Relaxed structures from a DFT study of N on S's site in WS2 (P63/mmc)

They can include metastable forms and reference structures, such as a clean host or a free molecule. Learned potentials proposed many of the starting structures, and made any amorphous part.

A periodic cell (NS79W40, charge -1), relaxed in HSE06:
120
Lattice="6.306 -10.9223 0 3.153 0 12.323 -11.0355 -8.1917 0" pbc="T T T"
S -3.159 -12.743 1.372
S -3.157 -18.206 1.544
S -4.721 -15.469 1.532
S -1.593 -15.471 1.532
S -6.301 -12.733 1.532
S -0.015 -12.734 1.53
S 3.143 -12.739 1.543
S -7.89 -10.011 1.544
S -4.739 -10.023 1.532
S -1.58 -10.025 1.53
S 1.576 -10.01 1.541
S 4.73 -10.008 1.544
S -6.314 -7.283 1.54
S -3.16 -7.284 1.536
S -0.005 -7.287 1.542
S 3.151 -7.279 1.538
S -4.737 -4.551 1.537
S -1.581 -4.551 1.545
S 1.577 -4.551 1.544
S -0.008 -1.82 1.548
W -4.724 -17.286 3.093
W -1.586 -17.291 3.092
W -6.3 -14.556 3.083
W -0.014 -14.558 3.082
W -3.157 -14.464 3.052
W -4.648 -11.881 3.052
W -1.667 -11.882 3.051
W -7.877 -11.828 3.093
W 1.562 -11.827 3.091
W 4.721 -11.828 3.099
W -9.464 -9.101 3.099
W -6.311 -9.107 3.093
W -3.159 -9.112 3.081
W -0.006 -9.113 3.09
W 3.152 -9.097 3.095
W -4.736 -6.372 3.092
W -1.584 -6.377 3.094
W 1.574 -6.374 3.096
W -3.163 -3.64 3.094
W -0.001 -3.643 3.099
N -3.157 -12.742 4.103
S -3.155 -18.196 4.648
S -4.698 -15.426 4.631
S -1.614 -15.429 4.63
S -6.252 -12.735 4.631
S -0.062 -12.735 4.629
S 3.135 -12.74 4.649
S -4.713 -10.062 4.631
S -1.604 -10.065 4.629
S -7.88 -10.014 4.648
S 1.568 -10.013 4.645
S -6.311 -7.281 4.648
S -3.161 -7.295 4.641
S -0.008 -7.293 4.646
S 3.162 -7.273 4.645
S -1.584 -4.554 4.646
S 1.584 -4.553 4.65
S -4.747 -4.547 4.641
S 4.731 -10 4.65
S -0.007 -1.82 4.651
S -1.577 -17.294 7.684
S -3.153 -14.559 7.681
S -0.001 -14.562 7.681
S 3.155 -14.564 7.685
S -4.726 -11.835 7.682
S -1.58 -11.835 7.68
S 1.577 -11.832 7.683
S 4.731 -11.832 7.686
S -6.306 -9.103 7.685
S -3.153 -9.103 7.682
S 0.001 -9.101 7.683
S 3.155 -9.1 7.685
S 6.307 -9.101 7.686
S -4.729 -6.372 7.684
S -1.576 -6.371 7.686
S 1.577 -6.371 7.687
S 4.731 -6.37 7.685
S 0.001 -3.641 7.688
S 3.154 -3.641 7.687
S 1.577 -0.911 7.687
W -1.577 -15.472 9.235
W 1.576 -15.473 9.237
W -3.153 -12.743 9.239
W -0.001 -12.742 9.236
W 3.153 -12.743 9.238
W -4.729 -10.014 9.238
W -1.576 -10.013 9.235
W 1.577 -10.011 9.237
W 4.731 -10.011 9.24
W 7.883 -10.012 9.24
W -6.306 -7.282 9.238
W -3.153 -7.283 9.239
W 0 -7.282 9.24
W 3.155 -7.281 9.24
W 6.308 -7.28 9.239
W -1.576 -4.551 9.241
W 1.578 -4.551 9.242
W 4.732 -4.55 9.239
W 0.001 -1.82 9.242
W 3.154 -1.821 9.241
S -1.575 -17.292 10.792
S -3.15 -14.563 10.793
S 0 -14.564 10.789
S 3.152 -14.563 10.793
S -4.727 -11.832 10.794
S -1.577 -11.831 10.79
S 1.577 -11.832 10.79
S 4.729 -11.832 10.794
S -6.304 -9.102 10.794
S -3.152 -9.103 10.792
S 0 -9.104 10.792
S 3.153 -9.102 10.794
S 6.308 -9.1 10.794
S -4.729 -6.371 10.792
S -1.577 -6.373 10.795
S 1.578 -6.372 10.796
S 4.732 -6.371 10.794
S 0.001 -3.641 10.796
S 3.156 -3.641 10.796
S 1.578 -0.909 10.796

A periodic cell (NS79W40, net moment 1 μB), relaxed in HSE06:
120
Lattice="6.306 -10.9223 0 3.153 0 12.323 -11.0355 -8.1917 0" pbc="T T T"
S -3.159 -12.742 1.376
S -4.729 -15.47 1.539
S -1.588 -15.47 1.539
S -6.305 -12.738 1.539
S -0.012 -12.738 1.537
S 3.146 -12.739 1.548
S -4.736 -10.017 1.539
S -1.583 -10.018 1.537
S 1.568 -10.012 1.547
S 4.725 -10.008 1.549
S -6.311 -7.28 1.549
S -3.158 -7.278 1.539
S -0.008 -7.284 1.546
S 3.144 -7.283 1.541
S 1.575 -4.551 1.55
S -4.731 -4.55 1.54
S -1.578 -4.548 1.546
S -3.157 -18.201 1.55
S -7.886 -10.01 1.55
S -0.004 -1.817 1.55
W -4.731 -17.284 3.097
W -1.582 -17.285 3.097
W -6.309 -14.561 3.089
W -0.007 -14.56 3.087
W -3.158 -14.471 3.057
W -4.655 -11.877 3.058
W -1.661 -11.878 3.056
W -7.876 -11.833 3.098
W 1.561 -11.833 3.096
W 4.724 -11.829 3.102
W -9.46 -9.099 3.102
W -6.304 -9.105 3.098
W -3.158 -9.104 3.088
W -0.013 -9.109 3.095
W 3.145 -9.1 3.099
W -4.732 -6.369 3.096
W -1.583 -6.372 3.097
W 1.572 -6.374 3.099
W -3.159 -3.639 3.098
W -0.002 -3.64 3.102
N -3.158 -12.742 4.073
S -4.708 -15.43 4.632
S -1.607 -15.43 4.632
S -6.26 -12.74 4.632
S -0.056 -12.739 4.631
S -4.711 -10.054 4.632
S -1.606 -10.056 4.631
S 1.562 -10.015 4.648
S -6.307 -7.278 4.649
S -3.158 -7.286 4.647
S -0.01 -7.289 4.65
S 3.152 -7.279 4.649
S -4.739 -4.546 4.647
S -3.156 -18.193 4.651
S 3.139 -12.741 4.65
S -7.878 -10.014 4.651
S 4.726 -10.002 4.652
S -1.582 -4.551 4.651
S 1.581 -4.553 4.651
S -0.004 -1.818 4.654
S -1.576 -17.295 7.684
S -3.154 -14.559 7.682
S -0.001 -14.563 7.681
S 3.155 -14.563 7.684
S -4.726 -11.835 7.683
S -1.58 -11.835 7.681
S 1.577 -11.833 7.683
S 4.732 -11.832 7.687
S -6.305 -9.103 7.686
S -3.153 -9.103 7.683
S 0 -9.101 7.684
S 3.155 -9.101 7.686
S 6.307 -9.101 7.686
S -4.729 -6.373 7.684
S -1.575 -6.371 7.686
S 1.578 -6.37 7.688
S 4.732 -6.37 7.686
S 0.002 -3.641 7.689
S 3.155 -3.641 7.688
S 1.578 -0.911 7.688
W -1.577 -15.473 9.235
W 1.577 -15.474 9.235
W -3.153 -12.743 9.239
W -0.001 -12.743 9.236
W 3.154 -12.743 9.237
W -4.728 -10.014 9.238
W -1.577 -10.013 9.235
W 1.577 -10.012 9.236
W 4.731 -10.012 9.24
W 7.884 -10.012 9.24
W -6.305 -7.282 9.239
W -3.152 -7.283 9.238
W 0.001 -7.282 9.24
W 3.155 -7.281 9.24
W 6.308 -7.281 9.239
W -1.576 -4.551 9.241
W 1.578 -4.551 9.242
W 4.732 -4.551 9.24
W 0.001 -1.82 9.242
W 3.155 -1.821 9.242
S -1.575 -17.292 10.792
S -3.15 -14.564 10.793
S 0 -14.566 10.787
S 3.152 -14.563 10.792
S -4.727 -11.833 10.794
S -1.577 -11.831 10.789
S 1.578 -11.832 10.788
S 4.729 -11.833 10.794
S -6.303 -9.102 10.794
S -3.151 -9.103 10.792
S 0 -9.104 10.792
S 3.153 -9.103 10.793
S 6.308 -9.101 10.794
S -4.728 -6.371 10.792
S -1.576 -6.373 10.794
S 1.578 -6.373 10.795
S 4.732 -6.371 10.794
S 0.001 -3.641 10.796
S 3.156 -3.641 10.796
S 1.578 -0.91 10.796

A periodic cell (NS79W40, charge -1), relaxed in HSE06:
120
Lattice="6.306 -10.9223 0 3.153 0 12.323 -11.0355 -8.1917 0" pbc="T T T"
S -3.158 -12.743 1.368
S -3.157 -18.206 1.54
S -4.721 -15.468 1.528
S -1.593 -15.471 1.528
S -6.301 -12.733 1.528
S -0.015 -12.734 1.527
S 3.144 -12.739 1.54
S -7.89 -10.01 1.54
S -4.739 -10.023 1.528
S -1.58 -10.025 1.526
S 1.576 -10.009 1.538
S 4.73 -10.007 1.541
S -6.313 -7.283 1.536
S -3.16 -7.284 1.532
S -0.005 -7.286 1.538
S 3.151 -7.279 1.535
S -4.737 -4.55 1.533
S -1.581 -4.551 1.541
S 1.577 -4.551 1.541
S -0.008 -1.82 1.544
W -3.156 -14.463 3.048
W -4.648 -11.88 3.048
W -1.667 -11.881 3.047
W -4.724 -17.286 3.09
W -1.586 -17.29 3.089
W -6.3 -14.556 3.08
W -0.014 -14.558 3.078
W -7.877 -11.828 3.09
W 1.562 -11.827 3.088
W 4.721 -11.828 3.096
W -9.464 -9.101 3.095
W -6.311 -9.107 3.089
W -3.159 -9.112 3.078
W -0.005 -9.112 3.087
W 3.152 -9.096 3.092
W -4.736 -6.372 3.088
W -1.583 -6.377 3.09
W 1.575 -6.373 3.092
W -3.163 -3.639 3.091
W -0.001 -3.643 3.095
N -3.157 -12.741 4.099
S -3.155 -18.196 4.645
S -4.698 -15.425 4.628
S -1.614 -15.429 4.627
S -6.252 -12.734 4.628
S -0.062 -12.735 4.626
S 3.135 -12.74 4.645
S -4.713 -10.062 4.627
S -1.604 -10.065 4.626
S -7.88 -10.014 4.645
S 1.568 -10.012 4.642
S 4.732 -10 4.646
S -6.311 -7.281 4.645
S -3.161 -7.295 4.638
S -0.008 -7.292 4.643
S 3.162 -7.273 4.641
S -1.584 -4.554 4.643
S 1.584 -4.553 4.646
S -4.747 -4.546 4.638
S -0.007 -1.82 4.648
S -1.578 -17.294 7.68
S -3.154 -14.559 7.677
S -0.001 -14.562 7.677
S 3.154 -14.563 7.681
S -4.727 -11.834 7.678
S -1.581 -11.834 7.676
S 1.576 -11.832 7.679
S 4.731 -11.832 7.682
S -6.307 -9.103 7.681
S -3.154 -9.103 7.679
S 0 -9.101 7.68
S 3.154 -9.1 7.681
S 6.307 -9.101 7.682
S -4.73 -6.372 7.68
S -1.576 -6.371 7.682
S 1.577 -6.371 7.683
S 4.731 -6.37 7.681
S 0 -3.641 7.684
S 3.153 -3.641 7.683
S 1.576 -0.911 7.683
W -1.578 -15.472 9.231
W 1.576 -15.473 9.233
W -3.153 -12.742 9.235
W -0.002 -12.742 9.232
W 3.153 -12.742 9.234
W -4.729 -10.014 9.234
W -1.577 -10.013 9.232
W 1.577 -10.011 9.233
W 4.73 -10.011 9.236
W 7.883 -10.012 9.236
W -6.306 -7.282 9.234
W -3.153 -7.282 9.235
W 0 -7.282 9.236
W 3.154 -7.281 9.237
W 6.308 -7.28 9.235
W -1.577 -4.551 9.237
W 1.577 -4.551 9.238
W 4.731 -4.55 9.235
W 0 -1.82 9.238
W 3.153 -1.82 9.237
S -1.575 -17.291 10.788
S -3.151 -14.562 10.789
S -0.001 -14.564 10.785
S 3.151 -14.562 10.789
S -4.728 -11.832 10.79
S -1.577 -11.831 10.786
S 1.577 -11.831 10.786
S 4.728 -11.832 10.79
S -6.304 -9.101 10.79
S -3.152 -9.103 10.788
S -0.001 -9.104 10.789
S 3.153 -9.102 10.79
S 6.307 -9.1 10.79
S -4.73 -6.371 10.788
S -1.577 -6.372 10.791
S 1.577 -6.372 10.792
S 4.732 -6.371 10.79
S 0 -3.641 10.792
S 3.155 -3.641 10.792
S 1.577 -0.909 10.792
